Computed values

| compound | space group | theory | ΔE<sub>f</sub> [eV atom⁻¹] | expt. |
|---|---|---|---|---|
| Rb<sub>9</sub>Tl<sub>7</sub>V<sub>8</sub>O<sub>28</sub> | P3m1 | DFT-r2SCAN | -2.22 | - |
| Tl<sub>2</sub>PbHfSe<sub>4</sub> | C2/c | r2SCAN+rVV10 | -0.95 | - |
| TlBa<sub>2</sub>PbO<sub>6</sub> | R-3 | DFT-PBEsol | -1.57 | - |
| Pd<sub>3</sub>Al<sub>2</sub>Ge<sub>4</sub> | I4/mcm | DFT-r2SCAN | -0.23 | - |
| Ca<sub>3</sub>Sc<sub>4</sub>Al<sub>5</sub> | P4/mmm | DFT-r2SCAN | -0.34 | - |
| K2Ag3BH4 | P3m1 | DFT-r2SCAN | -0.24 | - |
| BaCu2S2 | P-3m1 | r2SCAN+rVV10 | -1.05 | - |
| CuNbSe<sub>2</sub> | P6<sub>3</sub>mc | DFT-r2SCAN | -0.70 | - |
| Li<sub>3</sub>MgB<sub>4</sub> | P-6m2 | DFT-r2SCAN | -0.17 | - |
| Cu2SnBr6 | R-3 | optB86b-vdW | -0.47 | - |
| Sr<sub>2</sub>IrPb<sub>6</sub> | Fm-3m | DFT-r2SCAN | -0.25 | - |
| LuHf<sub>2</sub>Ru<sub>3</sub>Si<sub>3</sub> | Amm2 | r2SCAN+rVV10 | -0.97 | - |
| Na<sub>2</sub>HfSe<sub>3</sub> | P-31m | r2SCAN+rVV10 | -1.50 | - |
| bismuth iodide | Cmcm | r2SCAN+D4 | -0.45 | BiI3 (R-3): formation enthalpy -150 kJ/mol (298 K) |
| La2Yb | Immm | DFT-r2SCAN | 0.03 | - |
| MgNiAs | Pnma | DFT-r2SCAN | -0.49 | - |
| ThB<sub>2</sub>C | R-3m | r2SCAN+rVV10 | -0.61 | - |
| LiCa2NiN2 | Pmmm | r2SCAN+rVV10 | -0.80 | - |
| Hf<sub>2</sub>SnN<sub>4</sub> | Fd-3m | DFT-HSE06 | -1.08 | - |
| CsSn<sub>5</sub> | P6/mmm | r2SCAN+rVV10 | -0.10 | - |
| KInTe<sub>2</sub> | I4/mcm | r2SCAN+rVV10 | -0.88 | - |
| Ba<sub>2</sub>ThPoO<sub>6</sub> | P2<sub>1</sub>/c | DFT-r2SCAN | -2.79 | - |
| Ag<sub>2</sub>PtO<sub>3</sub> | C2/m | DFT-HSE06 | -0.22 | - |
| NbSeS | P-3m1 | r2SCAN+rVV10 | -1.12 | - |